When CuGaSe2 (I-42d) is measured, the formation enthalpy is -316.6 kJ/mol, or -0.8203 eV/atom. Calculations on chalcopyrite CGSe with DFT-PBEsol yield an energy of formation of -0.5 eV/atom.